{"formula": "Zr at the coincidence interface of Cu(111) with C-terminated 3C-SiC(-1-1-1)", "case": "most stable site, one solute atom per 0.72 nm², matched at 13:9 surface cells, rotated by 13.9°, SiC strained by -1.4% and -1.4%", "xc": "DFT (r2SCAN)", "remark": "an idealized interface, with no sites tried inside the SiC", "nearest C neighbor distance of the Zr solute [Å]": 2.25, "nearest Cu neighbor distance of the Zr solute [Å]": 2.59, "nearest Si neighbor distance of the Zr solute [Å]": 2.76, "Zr solute charge from Bader analysis [e]": 1.83, "Voronoi atomic volume of segregated Zr [Å^3]": 12.2}